How well do first-principles methods describe LiSm3SiS7 (P63)?

Density: calculated: HSE06 4.75 g/cm³; r²SCAN+rVV10 4.78 g/cm³ | experiment: 4.8 g/cm³ (hexagonal, calculated from lattice parameters)